First-principles data

formula  system  method  remark  energy of the transition state less that on the clean surface, both relative to the gas [eV]
HCHO* → CH2* + O* on Ru(0001) with 1.3 hfac ligands per nm² preadsorbed  1.59 nm² cell, hfac: hexafluoroacetylacetonate  RPBE//rev-vdW-DF2  the clean surface's cell may differ in width  0.10
the reaction HCOOH* + F* → HCOO* + HF* on Rh(111) precovered with 9.9 F per nm²  1.01 nm² cell  RPBE//rev-vdW-DF2  only an estimate, as no saddle converged; the clean surface's value is doubtful; it binds differently on the clean surface  1.28
dissociation of adsorbed HI into adsorbed H and I on Mo(110) with 3.6 preadsorbed PF3 per nm²  lateral cell area: 1.12 nm²  r²SCAN+rVV10//rev-vdW-DF2  the same calculation in rev-vdW-DF2 missed its lab check on clean surfaces' barriers; the clean surface was searched harder than the layer; the saddle is mainly another motion than the bond's breaking; the clean surface's value is doubtful  0.01
bond-breaking step Ir(CH2CHCH2)3* → Ir(CH2CHCH2)2(CH2CCH2)* + hydrogen adatom on iridium (111) with a preadsorbed CH3C density of 5.0 nm⁻²  lateral cell area: 1.61 nm²  r²SCAN+rVV10//rev-vdW-DF2  the same calculation in rev-vdW-DF2 missed its lab check on clean surfaces' barriers; the barrier may be too low, as DFT didn't follow the whole path; it binds differently on the clean surface; the clean surface's cell may differ in width  0.75